Simulation summary

Formula	Symmetry	Case	Functional	Calculated energy gap [eV]
triclinic tungsten thiotetrachloride	P-1, No. 2	under 2 GPa pressure	HISS	3.0
rhombohedral F6 Ni1 Sr1	R-3, No. 148	cell parameters taken from CaNiF6	DD-RSH-CAM	8.0
cubic As1 Si1 W6	Pm-3, No. 200	cell parameters taken from V6SiAs	HSEsol	0.0
zincblende indium bismuthide	-	-	WC	0.0
Au2NiGa	P4/mmm	on the lattice of Ir2NiGa	PBEsol+SOC	0.0
CrVO4-type indium vanadate	-	-	r2SCAN	3.5
hexagonal Ga1 Pt1 Zn1	P-62m, No. 189	-	LDA	0.0
orthorhombic Cl3 Hg2 I1	Pmm2, No. 25	-	evGW0@r2SCAN	2.6
triclinic F4 N2 Ta1	P-1, No. 2	[001] axis strained uniaxially by +3%	HSE12s	0.0
tetragonal Hf3 O8 Zr1	P-4m2, No. 115	ε_biax = -2.25% in the (100) plane	PBE0-1/3	7.5
cubic Cu1 Ga1 Rh2	Fm-3m, No. 225	-	r2SCAN	0.0
rhombohedral H5 Na1 Rb4	R-3m, No. 166	-	GW (G₀W₀@r2SCAN)	5.3
cubic Ba2 O6 Sn1 Ti1	Fm-3m, No. 225	-	HSE06	4.5
tetragonal I1 Li4 N1	P4/nmm, No. 129	-	LDA	0.3
rhombohedral Ga3 In1 Se2 Te2	R3m, No. 160	ε_biax = -0.5% in the (0001) plane	DD-r2SCANH+SOC	0.9
monoclinic Ag4 Ni1 Sn1	C2/m, No. 12	cell parameters taken from PdAg4Sn	r2SCAN+rVV10	0.0